DFT results

Crystal	Space group	Functional	Elastic stiffness constant C44 [GPa]	Poisson's ratio from the Hill-averaged bulk and shear moduli	Polycrystalline longitudinal sound velocity [km s⁻¹]	Aggregate shear-wave velocity VS [km s⁻¹]	Debye temperature from elastic wave velocities [K]
La3RuIn	P63/mmc	PET-OMat-S (machine-learned potential)	17.87	0.258	3.055	1.746	184.5